Simulation summary

MnAlO4H (space group Pm), (10-1)-oriented surface / r2SCAN+rVV10 / surface energy σ 1.62 J/m²
Bi3Mg5Ca (space group P2/m) / DFT (r2SCAN) / energy above the convex hull of competing phases 35 meV/atom
SbB3O6 (space group C2) / diffusion Monte Carlo on cohesion (with LDA's fixed nodes, against r2SCAN+rVV10) / change in cohesive energy on going from DFT to diffusion QMC -0.16 eV/atom
Ni2Pd2Au (space group P-3m1), (0001) surface / DFT (r2SCAN) / WF 4.61 eV